First-principles data

Task: estimate the r2SCAN+D4 result for Ac1 Br1 Te1 (space group Pmmn).
Answer: magnetization M 0.0 Bohr magnetons per atom

Task: estimate the PBEsol result for KCd2 (space group Fd-3m).
Answer: magnetization M 0.0 Bohr magnetons per atom

Task: estimate the r2SCAN result for Na1 Pd1 Te1 (space group F-43m).
Answer: magnetization M 0.0 Bohr magnetons per atom

Q: What does r2SCAN give for S2 Se1 Ti2 (space group C2/m) (remark: the magnetic order is undecided)?
A: The magnetization M is 0.0 Bohr magnetons per atom.

Q: What does r2SCAN give for Cu3N (space group Pm-3m)?
A: The magnetization M is 0.0 Bohr magnetons per atom.

Q: What does r2SCAN give for H1 O2 Sc1 (space group Cmc2_1)?
A: The magnetization M is 0.0 Bohr magnetons per atom.

Q: What does r2SCAN+rVV10 give for Os1 Th1 Zn1 (space group Imma)?
A: The magnetization M is 0.0 Bohr magnetons per atom.

Q: What does r2SCAN+rVV10 give for As1 I1 Se1 (space group Pna2_1)?
A: The magnetization M is 0.0 Bohr magnetons per atom.

Q: What does r2SCAN give for F3 In1 (space group Imma)?
A: The magnetization M is 0.0 Bohr magnetons per atom.

Task: estimate the r2SCAN result for B1 Be7 (space group Fm-3m).
Answer: magnetization M 0.0 Bohr magnetons per atom

Q: What does r2SCAN+rVV10 give for Ca1 Ge1 Te2 (space group Fd-3m)?
A: The magnetization M is 0.0 Bohr magnetons per atom.

Task: estimate the r2SCAN+D4 result for Ge(NH3)Br2 (space group Cm).
Answer: magnetization M 0.0 Bohr magnetons per atom

Q: What does r2SCAN+U give for LiNiF2 (space group I41/amd)?
A: The magnetization M is 0.0 Bohr magnetons per atom.

Q: What does r2SCAN give for Cs2 Mo3 O12 Te1 (space group P6_3)?
A: The magnetization M is 0.0 Bohr magnetons per atom.

Q: What does r2SCAN give for Ag1 Hg1 Te2 Tl1 (space group Pnma)?
A: The magnetization M is 0.0 Bohr magnetons per atom.

Q: What does r2SCAN+rVV10 give for Na2GeSeCl2 (space group Pmn21)?
A: The magnetization M is 0.0 Bohr magnetons per atom.

Q: What does r2SCAN give for B2 K2 O6 Te1 (space group R-3m)?
A: The magnetization M is 0.0 Bohr magnetons per atom.

Q: What does r2SCAN give for Mg4 N1 O4 Sc1 (space group Pmmn)?
A: The magnetization M is 0.0 Bohr magnetons per atom.

Q: What does r2SCAN give for Ge1 O4 Pt1 (space group Fdd2)?
A: The magnetization M is 0.0 Bohr magnetons per atom.

Task: estimate the r2SCAN result for Bi1 Sb1 Th1 (space group Pnma).
Answer: magnetization M 0.0 Bohr magnetons per atom

Task: estimate the r2SCAN result for B1 Be1 Li2 (space group P2_1/m).
Answer: magnetization M 0.0 Bohr magnetons per atom

Q: What does r2SCAN give for Hg1 Yb2 (space group Pnma)?
A: The magnetization M is 0.0 Bohr magnetons per atom.

Task: estimate the r2SCAN result for Na4 O6 U1 Zn1 (space group P3_112).
Answer: magnetization M 0.0 Bohr magnetons per atom

Q: What does r2SCAN give for Pu2C3-type La2C3?
A: The magnetization M is 0.0 Bohr magnetons per atom.